DFT results

r2SCAN+rVV10 predicts that Mg/β-Si₃N₄(0001) (single adatom, clean surface) (unreacted with the surface) (remark: this method missed its lab check; the intact adatom is only metastable; the surface is metastable, as it has a lower form) has an energy required to remove the adatom from the surface to vacuum as a free atom of 3.62 eV.